{"formula": "hydroxylated α-Al2O3(0001), with 15.3 bridging OH per nm²", "case": "reaction OH* + H2O2 → OOH* + H2O (surface group's replacement), 1.37 nm² cell", "xc": "r2SCAN+rVV10", "saddle-point distance R(H···O) of the bond formed in the reaction [Å]": 1.05, "saddle-point distance R(Al···O) of the bond formed in the reaction [Å]": 2.08, "TS bond length of the scissile O-H bond [Å]": 1.51, "transition-state Al-O bond length, shorter of the two bonds broken [Å]": 1.95, "interatomic Al-O distance at the TS for the longer of two bonds that break [Å]": 2.94}